Computed values

## the aqueous cleavage of the Si-N bond of Si(NH2)2F-NHSiH3 (a cluster model of silicon nitride) by water (helped by ethylenediamine), 3 further explicit waters, etchant at 1 mol/L, associative path
ωB97M-V/SMD//B3LYP-D4 results
remark: this method missed its lab check
electronic energy of the reactant complex relative to the separated reactants: -36.1 kJ/mol
electronic energy of the first transition state relative to the separated reactants (Si-O forms): -16.9 kJ/mol
electronic energy of the first intermediate relative to the separated reactants (adduct): -40.6 kJ/mol
electronic energy of the second transition state relative to the separated reactants (H transfer): -40.7 kJ/mol
electronic energy of the second intermediate relative to the separated reactants (adduct): -57.4 kJ/mol
electronic energy of the third transition state relative to the separated reactants (H transfer): -43.5 kJ/mol

## zinc-blende aluminum arsenide, substitutional Sn on the As site (SnAs)
r2SCAN with HSE06 band edges results
remark: a charge may not be stable; this method missed its lab check
transition level above valence band (+2/+1): 0.03 eV
transition level below conduction band (+2/+1): 2.06 eV

## aluminum (Al) in #225, free-standing 0.4 nm thick (100) film, 2 ML, T = 300 K, I ∥ [001]
PBEsol on rescaled r2SCAN geometries results
remark: not checked against measurements
ballistic conductance per width (Fermi level shifted by -0.2 eV): 8.79 G₀/nm
ballistic conductance per width (Fermi level shifted by -0.1 eV): 8.83 G₀/nm
ballistic conductance per width (Fermi level shifted by +0.1 eV): 8.99 G₀/nm
ballistic conductance per width (Fermi level shifted by +0.2 eV): 9.59 G₀/nm

## aqueous [CeCl(OH)(H2O)6]⁺, dodecahedral, doublet
ωB97M-V/SMD//B3LYP-D4 with no outer waters results
intrinsic atomic orbital charge on Ce: 1.35 e
intrinsic atomic orbital charge on the Cl ligand: -0.69 e
mean intrinsic atomic orbital charge per water ligand: 0.14 e
intrinsic atomic orbital charge on the hydroxide ligand: -0.50 e
intrinsic atomic orbital charge on the most positive H: 0.428 e
spin population on Ce: 1.01

## amorphous oxide of In and Zn in the atomic ratio 5:1, In atom (bonded to 6 O; 2.63 Å from the defect) at interstitial H (charge +1; as a hydroxyl; nearest metals In at 2.6 Å, In at 2.7 Å, In at 2.7 Å, In at 2.8 Å and In at 3.0 Å)
LAK on r2SCAN geometries results
remark: such values missed their lab check, which had only other elements; a learned potential made the glass
quadrupole coupling C_Q of ¹¹⁵In: -74 MHz

## surface reaction AlI₃_ads → AlI₂_ads + I_ads on single-crystal Mo(111)
r2SCAN+rVV10//rev-vdW-DF2 results
remark: the same calculation in rev-vdW-DF2 missed its lab check; it probably has a faster way to split
activation barrier from the adsorbed reactant: 0.07 eV
energy of the transition state relative to the gas-phase reactant: -5.02 eV

## zinc-blende gallium phosphide, substitutional O on the P site paired with substitutional Zn on the Ga site (OP–ZnGa), net magnetization 1 μB (q = -1), 0 μB (q = -2)
r2SCAN results
remark: one charge is never the lowest (negative U); the pair isn't bound at some charges
mass-weighted displacement ΔQ between the charge states (-1/-2): 8.83 amu^½ Å
largest displacement of an atom between the charge states (-1/-2): 0.84 Å

## gaseous Si(NMe2)(OEt), name: (dimethylamido)(ethoxo)silicon
ωB97M-V//ωB97X-D3(BJ) results
remark: not checked against measurements
vertical ionization energy: 8.59 eV
adiabatic ionization energy: 8.02 eV

## (100)-oriented Si₀.₅Ge₀.₅ with a 2×1 surface whose dimer atoms each carry one H, etch step (*Ge)(*Si)Si(OH)2 + H2O(g) → (*Si)Si(OH)3 + *GeH (H2O breaking the Si-Ge back bond; once the site has reacted with 1 H2O), at the Si that starts bonded to O at 1.64, O at 1.65, Si at 2.36 and Ge at 2.40 Å, whose 2.40 Å bond breaks, 1.22 nm² cell
transition-state theory on RPBE//r2SCAN+rVV10 results
remark: r2SCAN+rVV10 missed its lab check on barriers; one random arrangement of the alloy
log10 of the rate of crossing the barrier in s⁻¹ (from the gas at 1 Torr, per free site, 25 °C): -18.0
log10 of the rate of crossing the barrier in s⁻¹ (from the gas at 1 Torr, per free site, 250 °C): -9.6
log10 of the rate of crossing the barrier in s⁻¹ (from the gas at 1 Torr, per free site, 600 °C): -5.1
log10 of the rate constant of crossing the barrier in s⁻¹ (from the adsorbed state, 25 °C): -10.1

## gas-phase reaction Cr(iPr-amd)3 → Cr(iPr-amd)2 + iPr-amd, iPr-amd: N,N'-diisopropylacetamidinato
a collision-limit estimate on ωB97M(2)//PBE0-D3(BJ) results
remark: not checked against measurements
log10 of an upper bound on the high-pressure rate constant in s⁻¹ (200 °C): -12.2
log10 of an upper bound on the high-pressure rate constant in s⁻¹ (300 °C): -6.1
log10 of an upper bound on the high-pressure rate constant in s⁻¹ (400 °C): -1.9

## amorphous oxide of In and Zn in the atomic ratio 1:1, In atom (bonded to 6 O; 2.67 Å from the defect) at interstitial H (charge -1; as a hydroxyl; nearest metals In at 2.3 Å, In at 2.7 Å, Zn at 2.8 Å, In at 2.8 Å and Zn at 3.0 Å)
r2SCAN results
remark: such values missed their lab check, which had only other elements; a learned potential made the glass; it may ionize in a larger cell; metals trap two of the electrons, and in HSE06 such forms are almost never as stable as charge +1; includes a lasting rearrangement of the glass
quadrupole coupling C_Q of ¹¹⁵In: -108 MHz
field-gradient asymmetry η: 0.80

## amorphous SiO₂ with 4.1 OH/nm², reaction O-H* + CoCp(CO)2 → O-Co(CO)2* + CpH (CoCp(CO)2 = dicarbonyl(cyclopentadienyl)cobalt), 1.45 nm² supercell, gas pressure 10 Pa
transition-state theory on r2SCAN+rVV10 results
remark: this method missed its lab check on sticking probabilities; a lower path may exist; one patch of a glass that a learned potential made; other bonds change too; the slab has a lower form
Arrhenius activation energy of the reaction from the adsorbed state (250 °C): 2.00 eV
log10 of the prefactor of the reaction from the adsorbed state in s⁻¹ (250 °C): 13.1
log10 of the rate constant of the reaction from the adsorbed state in s⁻¹ (250 °C): -6.2
log10 of the reverse rate constant in s⁻¹ (250 °C): 6.6
log10 of the reaction probability per collision (250 °C): -15.4

## ClF₃ on clean TiN(100), coverage 0.86 per nm², reacted: split into Cl (on Ti) and 3 × F (on Ti), 3 Cl-F bonds opened
rev-vdW-DF2 results
shortest bond from adsorbate F to surface Ti: 1.80 Å

## Al₀.₇₅Sc₀.₂₅N in the flat-layer P6_3/mmc-type hexagonal structure (planarity imposed), 8.33% of cation sites occupied by La, epitaxially strained to the (0001) plane of the wurtzite phase at +1% biaxial strain, single Al₃₂Sc₁₂La₄N₄₈ SQS
HSE06 on r2SCAN+rVV10 geometries results
remark: not checked against measurements
energy relative to the wurtzite film: 277.2 meV per formula unit

## isolated neutral Ti–Cu diatomic system, ΔE = E_pair − ΣE_atom, lowest electronic state identified
scalar-relativistic ωB97M-V results
remark: not checked against measurements
interaction energy (0.5 Å apart): 1115.1 eV
interaction energy (0.6 Å apart): 576.3 eV
interaction energy (0.7 Å apart): 320.8 eV
interaction energy (0.8 Å apart): 190.5 eV
interaction energy (0.9 Å apart): 117.4 eV
interaction energy (1 Å apart): 72.92 eV

## B1 magnesium oxide, substitutional C on the O site (CO), charge +3, spin 1/2, about Cs symmetry, nucleus: Mg with 5 O at 1.88 to 2.32 Å and 1 C at 1.97 Å, 1.97 Å from the atom with the most spin
DD-PBE0 on HSE06 geometries results
remark: this charge is never the stable one; the isotropic part lacks core polarization
isotropic ²⁵Mg hyperfine coupling a: -28.4 MHz
axial ²⁵Mg hyperfine coupling b (A∥ = a + 2b): -3.42 MHz

## single H trapped at an O vacancy in amorphous In–Zn–O with an In:Zn cation ratio of 1:3
HSE06 (relaxed in HSE06) results
remark: a learned potential made the glass; not checked against measurements; the RPA puts such levels lower in energy; some of its traps are shallow in r2SCAN, and may ionise in a larger cell
standard deviation over sites of the transition level (+1/-1): 0.25 eV
standard deviation over sites of the transition level (+1/-1, after any downhill hop at each charge): 0.26 eV

## diamond cubic Si in Fd-3m, Bi on Si's site next to C on Si's site, charge -1, Cs but nearly C3v symmetry
HSE06 at r2SCAN's lattice results
mean distance from C to 3 Si neighbours (for the defect's C, 64-site cell, one k-point): 1.892 Å

## indium gallium zinc oxide (ZnInGaO₄) in #160, substitutional Nb on the In site (NbIn), modeled as ordered, 1 x 10^20 defects per cm^3 of charge +2, ignoring phonon scattering by free carriers, mean over all directions
HSE06 (partly with r2SCAN force constants) + T-matrix and Boltzmann transport results
remark: the same calculation in r2SCAN missed its lab check on dopants that give free carriers; the defect's scattering is probably a little low; the change in the bonds probably reaches beyond the atoms calculated; the real, disordered material conducts heat much less well
lattice thermal conductivity at 300 K (free paths limited by boundaries to 20 nm): 5.04 W/(m K)
lattice thermal conductivity at 300 K (free paths limited by boundaries to 100 nm): 8.44 W/(m K)
lattice thermal conductivity at 300 K (free paths limited by boundaries to 1000 nm): 13.9 W/(m K)

## clean AlN(10-10), reaction AlCl3(g) → AlCl2* + Cl* (dissociative adsorption; AlCl2 goes to the N atom and Cl to the Al atom) at two bonded surface atoms (bare Al and bare N), 1.23 nm² cell
r2SCAN+rVV10 results
length of the new Al-N bond in the product: 1.90 Å
length of the new Cl-Al bond in the product: 2.33 Å

## Si atom at the Mo/Ta coincidence interface with Mo(110) ∥ bcc Ta(110), 1 solute per 0.63 nm², 9:8 surface unit cell match, twist angle 19.5°, Ta strain 1.1% and 1.1%
PBEsol results
remark: the same calculation in r2SCAN missed its lab check; an idealized interface, with no sites tried inside the Ta; an atom of the conductor has entered the other material
Rice-Wang change in the work of separation per solute atom (negative if embrittling) (solute on the Mo fracture surface): -0.70 eV

## uncovered (111) face of iridium, surface Ir atom (bonded to 9 Ir, and to Ga of the adsorbate; level with the adsorbate-free surface's top heavy atom) beside intact adsorbed GaCl3, θ = 0.98 nm⁻²
r2SCAN ΔSCF on r2SCAN+rVV10 geometries results
remark: its lab check passed, but had no case like this; at best metastable, as a reacted form is lower
core-level Ir 4f7/2 binding energy (from the Fermi level, calibrated to one measured line): 60.43 eV
core-level Ir 4f7/2 binding-energy shift (relative to the substrate's own line): -0.38 eV
initial-state part of the Ir 4f7/2 shift (relative to the substrate's own line): -0.53 eV
final-state (screening) part of the Ir 4f7/2 shift (relative to the substrate's own line): 0.15 eV

## [Co(C₂H₃O₂)(OH)(H₂O)₄] dissolved in water, octahedral, quartet, ligand bound by 1 carboxyl O; ligand, in any protonation state: acetate
ωB97M-V/SMD//B3LYP-D4 with no outer waters results
HOMO energy: -9.207 eV
LUMO energy (may be a diffuse state): 0.591 eV
continuum solvation energy: -160.0 kJ/mol
dipole moment: 9.77 D

## amorphous 1:2:1 indium-gallium-zinc oxide, Ga atom (bonded to 5 O at 1.86 to 2.28 Å), melt-quench model no. 1, without defects
r2SCAN with semicore states results
remark: such values missed their lab check; a learned potential made the glass
quadrupole coupling C_Q of ⁷¹Ga: -14.1 MHz

## silicon carbide (SiC) in #186, single Shockley stacking fault (2,4) on (0001), 6H polytype, stacking in Zhdanov notation, counted towards the silicon face
HSE06 on r2SCAN geometries results
fault energy: 2.0 mJ/m²

## rutile tin dioxide, substitutional Fe on the Sn site (FeSn), charge +1, spin 3/2, about D2h symmetry, nucleus: O with 1 Fe at 1.90 Å and 2 Sn at 2.12 to 2.15 Å, 1.9 Å from the atom with the most spin, mean of 4 alike
HSE06 results
remark: the ground state is unsure
net p spin on the atom (in its PAW sphere): -0.019 electrons

## the gas-phase reaction W(OEt)6 → W(OH)(OEt)5 + C2H4
PBE0-D3(BJ) results
remark: not checked against measurements
activation enthalpy at 298 K (one step): 257.1 kJ/mol
activation entropy at 298 K and 1 bar (one step): 12 J/(mol K)

## clean RuAl(110) slab, surface Ru atom (bonded to H, 6 Al and 4 Ru; level with the adsorbate-free surface's top heavy atom; one of 2 alike) beside intact adsorbed ZrCp(NMe2)3, θ = 1.00 nm⁻²
r2SCAN ΔSCF on r2SCAN+rVV10 geometries results
remark: its lab check passed, but had no case like this; its calibration, in a metal, may not carry over
core-level Ru 3d5/2 binding energy (from the Fermi level, calibrated to one measured line): 278.52 eV

## amorphous 10:1:1 indium-gallium-zinc oxide, O atom (bonded to 3 In and 1 Ga at 1.89 to 2.29 Å), melt-quench model no. 2, without defects
LAK on r2SCAN geometries results
remark: such values missed their lab check; a learned potential made the glass
quadrupole coupling C_Q of ¹⁷O: -1.91 MHz

## amorphous Ta2O5 with 4.7 OH per nm², reaction O-[C5H13O2Si]* + Hf(NMe2)4 → O-Hf(NMe2)3* + [C5H13O2Si]NMe2 (Hf(NMe2)4 = tetrakis(dimethylamido)hafnium) at a full inhibitor layer of trimethoxy(propyl)silane (bound by Si(nPr)(OMe)3 + H* → SiC5H13O2* + CH4O; 1.6 per nm²), 1.27 nm² cell
r2SCAN+rVV10 results
remark: an unconfirmed saddle; one patch of a glass that a learned potential made; the slab has a lower form
reacting Si-N distance at the transition state: 1.82 Å
reacting Hf-O distance at the transition state: 2.40 Å
reacting Si-O distance at the transition state: 2.29 Å
reacting Hf-N distance at the transition state: 2.33 Å

## a shorted capacitor of wurtzite ZnO (0001) between Ir(111) electrodes, 8 cation planes thick, fcc Ir strained to fit the film, abrupt single-domain model, at the interface that the polarization points away from
r2SCAN+rVV10 results
remark: not checked against measurements
areal density of contacts from the film's O to the electrode's Ir: 11.1 per nm²
shortest length of contacts from the film's O to the electrode's Ir: 2.17 Å
mean length of contacts from the film's O to the electrode's Ir: 2.18 Å
areal density of contacts from the film's Zn to the electrode's Ir: 3.7 per nm²
shortest length of contacts from the film's Zn to the electrode's Ir: 2.63 Å
mean length of contacts from the film's Zn to the electrode's Ir: 2.63 Å

## C₆H₄N₃(1−) (solvent: water), singlet; ligand, in any protonation state: benzotriazole
ωB97M-V/SMD//B3LYP-D4 with no outer waters results
intrinsic atomic orbital charge on the most negative donor atom: -0.39 e